First-principles data

[r2SCAN+rVV10] Pb4O2(SO4)(OH)2 (space group P-1): atomic volume = 15.2 Å³/atom
[DFT-r2SCAN] AlGa₃O₁₆Sb₂Ta₂ (space group P1, #1): heat of formation = -2.35 eV/atom
[r2SCAN+rVV10] Mg2Al2Se5 (space group C2): net magnetic moment μ = 0.00 μB/atom
[DFT-HSE06] AsGe₂P (space group P6₃mc, #186): net magnetic moment μ = 0.00 μB/atom
[r2SCAN+U+rVV10] Li₂Ni₅O₆ (space group R-3m, #166): shear modulus μ = 89 GPa, elastic modulus = 222 GPa
[optB86b-vdW] CuLuO₂ (space group R-3m, #166): theoretical density = 7.69 g/cm³, formation energy ΔEcp relative to the most competing phases = 21 meV/atom
[the study of a defect (r2SCAN+rVV10, along one configuration coordinate)] Cd₃Se₄TeZn₂ (space group Imm2, #44), substitutional Na impurity at the Cd site: defect electron-phonon coupling strength (Huang-Rhys S) = 20.5, room-temperature spectral width of the acceptor emission = 0.31 eV
[DFT-r2SCAN] Li2GdHfNb20O32 (space group P1): largest atom-resolved magnetic moment = 6.86 Bohr magnetons, μ_0M_s = 0.00 T, min(E_non-FM) − EFM = -3 meV per magnetic atom